Calculated properties

r²SCAN+rVV10 run on Re3Ni (P63/mmc, no. 194) finished: formation energy E_f of the most favorable swap defect between two different elements = 1.77 eV
r²SCAN+rVV10 run on Ga2SiSe (I-42d, no. 122), elements: metals finished: formation energy E_f of the most favorable swap defect between two different elements = 1.10 eV